When the reaction Hf-N + NH3 → Hf-NH2 + H-N of one molecule with one Hf-N bond in a-Hf2Si2O5N2 (at one 2.01 Å bond picked for a low transition state and for a low product, with the attacked Hf bonded to 4 O and 2 N, and the leaving N to 2 Si and 1 Hf at angles of 121° and 138° to the bond) is calculated with PBE0-D3(BJ) on r²SCAN+rVV10 geometries (remark: barely checked against measurements; a learned potential made the glass; other bonds change too; probably about 0.2 eV too low, to judge by coupled cluster on molecules; the search is unsure in glasses with a metal; includes the molecule's move from another atom, where it may react more easily; the attacked bond doesn't fully break; a higher saddle may lie on the way), the activation barrier (from the molecule's lowest state beside the bond) is 1.17 eV. When the etch step (*O)3Si(OH) + H2O(g) → (*O)2Si(OH)2 + *OH (H2O breaking the Si-O back bond) on α-cristobalite SiO2(101) with 4.9 single silanols per nm² (1.63 nm² cell) is calculated with rev-vdW-DF2//r²SCAN+rVV10 (remark: r2SCAN+rVV10 missed its lab check on barriers), the activation barrier (from the adsorbed state) is 1.63 eV, the transition-state energy (relative to the separated reactants) is 0.95 eV and the reverse barrier is 0.52 eV. When the reaction N-H* + SiH3Cl → N-SiH2Cl* + H2 on amorphous Si3N4 with 4.3 NH2 and 4.3 NH per nm² (1.16 nm² cell) is calculated with ωB97M-V//r²SCAN+rVV10 (remark: r2SCAN+rVV10 missed its lab check on barriers; its edge-sharing tetrahedra may be unusually reactive; one patch of a glass that a learned potential made; other bonds change too; the slab has a lower form), the activation barrier (from the adsorbed state) is 1.73 eV and the transition-state energy (relative to the separated reactants) is 0.84 eV. We ran HSE06-D3(BJ)//r²SCAN+rVV10 on the etch step (*Ge)(*Si)(*SiF)SiF + HF(g) → (*Si)(*SiF)SiF2 + *GeH (HF breaking the Si-Ge back bond; Ge in place of one of the site's Si neighbours) on fluorine-passivated Si(100)-2×1 surface with one fluorine atom on each dimer atom (cell area 1.18 nm²) (remark: r2SCAN+rVV10 missed its lab check on barriers) and found that its activation barrier (from the adsorbed state) is 1.57 eV, its transition-state energy (relative to the separated reactants) is 1.26 eV and its reverse barrier is 1.67 eV. We ran r²SCAN+rVV10 on the reaction CCTBA → Co2(CO)6* + C6H10* (CCTBA = dicobalt hexacarbonyl tert-butylacetylene) on bare Ru(0001) (1.01 nm² cell) (remark: this method missed its lab check on barriers; a higher saddle may lie on the way; crowded by its periodic images; the adsorbed molecule has a nearly broken bond; the saddle covers only part of the step; the saddle may be that of another motion) and found that its activation barrier (from the adsorbed state) is 0.49 eV. When the reaction SiH4(g) + H* → SiH3* + H2(g) (exchange with a surface group; the molecule's H atom bonds to the surface group's H atom, and the rest of the molecule stays on the surface) at a surface N atom on AlN (000-1) face covered with adsorbed hydrogen (three-quarters of the surface atoms H-terminated, A = 1.00 nm² per cell) is calculated with RPBE//r²SCAN+rVV10 (remark: not checked against measurements), the activation barrier (from the adsorbed state) is 1.01 eV, the transition-state energy (relative to the separated reactants) is 1.09 eV, the reverse barrier (from the adsorbed products) is 0.89 eV and the overall barrier (largest rise from any state to a later one, desorption included) is 1.09 eV. We ran HSE06-D3(BJ)//r²SCAN+rVV10 on the reaction H* + H* → H2(g) (recombinative desorption) at the two atoms of one dimer (Si-H and Si-H) on otherwise clean Si(001)-2×1, with one Sn atom in the nearest like top site that isn't bonded to the site (2.36 nm² cell) (remark: r2SCAN+rVV10 missed its lab check on barriers) and found that its activation barrier is 2.41 eV and its reverse barrier (from the adsorbed products) is 0.53 eV. When the reaction OH* + AcOH → OAc* + H2O (AcOH = acetic acid) on TiN(111), with a full layer of O in the places of the next N, and H on one O in three (0.93 nm² cell) is calculated with RPBE//r²SCAN+rVV10 (remark: r2SCAN+rVV10 missed its lab check on barriers; a lower path may exist; the saddle may be that of another motion), the activation barrier (from the adsorbed state) is 2.72 eV and the transition-state energy (relative to the separated reactants) is 2.43 eV. When the reaction O-H* + Si2H6 → O-SiH3* + SiH4 (first ligand exchange) on hydroxylated α-Al2O3(0001) with 15.3 bridging OH/nm² (1.37 nm² supercell) is calculated with r²SCAN+rVV10 (remark: this method missed its lab check on barriers; a lower path may exist), the activation barrier (from the adsorbed state) is 1.51 eV, the transition-state energy (relative to the separated reactants) is 1.12 eV, the reverse barrier (from the adsorbed products) is 0.82 eV and the overall barrier (largest rise from any state to a later one, desorption included) is 1.51 eV. We ran RPBE//r²SCAN+rVV10 on the reaction SiH4(g) → SiH3* + H* (dissociative adsorption; SiH3 goes to the C atom and H to the Si atom) at an atom of a step's edge and the lower terrace's nearest (bare C and bare Si) on otherwise H-terminated 4H-SiC(0001) with bilayer steps (2.62 nm² supercell) (remark: r2SCAN+rVV10 missed its lab check on barriers) and found that its activation barrier (from the adsorbed state) is 0.33 eV, its transition-state energy (relative to the separated reactants) is 0.47 eV, its reverse barrier is 2.94 eV and its overall barrier (largest rise from any state to a later one) is 0.47 eV. We ran optB88-vdW//r²SCAN+rVV10 on the reaction MoCl5 → MoCl5* (between the inhibitors) at a full inhibitor layer of butanal (bound by butanal → C4H7O* + ½ H2; 5.9 per nm²) on clean molybdenum (110) surface (surface cell area 1.54 nm²) (remark: not checked against measurements; the adsorbed precursor is ionized, so this holds only at about one per cell; the inhibitors move aside, over an unknown barrier; the top may be a constrained point on the way into the layer) and found that its activation barrier (from the adsorbed state) is 1.00 eV. We ran rev-vdW-DF2//r²SCAN+rVV10 on the reaction As (adatom) + Si (top layer) → As (top layer) + Si (adatom) (an adatom's exchange into the top layer) on clean Si(001)-2×1, strained by −1.5% in its plane (2.29 nm² cell) (remark: not checked against measurements) and found that its activation barrier is 0.88 eV and its reverse barrier is 0.90 eV. When the reaction Mg-O + HF → Mg-F + H-O of one molecule with one Mg-O bond in a-MgSiO3 (at one 2.02 Å bond picked for a low product, with the attacked Mg bonded to 5 O, and the leaving O to 1 Si and 2 Mg at angles of 91° and 137° to the bond) is calculated with r²SCAN+rVV10 (remark: barely checked against measurements; a learned potential made the glass; other bonds change too; probably about 0.2 eV too low, to judge by coupled cluster on molecules; the search is unsure in glasses with a metal; a higher saddle may lie on the way), the activation barrier (from the molecule's lowest state beside the bond) is 1.03 eV. We ran rev-vdW-DF2//r²SCAN+rVV10 on the reaction PH2* → PH* + H* (decomposition of an adsorbed fragment; the group's H moves to a surface Si atom that is two bonds from its site, and its P atom bonds to a surface Si atom that is bonded to its site) at the two atoms of one dimer (Si-PH2 and Si-H) on otherwise clean Si(001)-(2×1) with one P substituent in the nearest equivalent top site unbonded to the site (2.36 nm² supercell) (remark: r2SCAN+rVV10 missed its lab check on barriers; a bare dimer is flat rather than buckled in some state; a structure isn't fully relaxed; its electronic state is in doubt) and found that its activation barrier is 0.96 eV and its reverse barrier is 0.92 eV. We ran ωB97M-V//r²SCAN+rVV10 on the reaction HfCpCl3 → Hf(C5H5)Cl2* + Cl* (HfCpCl3 = trichloro(cyclopentadienyl)hafnium) on amorphous TiO2 with 4.1 OH per 100 Å² of surface (surface cell area 1.46 nm²) (remark: r2SCAN+rVV10 missed its lab check on barriers; one patch of a glass that a learned potential made; the saddle may be that of another motion) and found that its activation barrier (from the adsorbed state) is 0.43 eV and its transition-state energy (relative to the separated reactants) is -1.51 eV. We ran HSE06-D3(BJ)//r²SCAN+rVV10 on the reaction O-H* + Si(OEt)4 → O-Si(OEt)3* + EtOH (first ligand exchange) on hydroxylated HfO2 (monoclinic) (-111), 2.3 terminal + 2.3 bridging OH/nm^2 (1.31 nm² supercell) (remark: r2SCAN+rVV10 missed its lab check on barriers) and found that its activation barrier (from the adsorbed state) is 0.67 eV, its transition-state energy (relative to the separated reactants) is -2.00 eV, its reverse barrier (from the adsorbed products) is 0.69 eV and its overall barrier (largest rise from any state to a later one, desorption included) is 0.90 eV.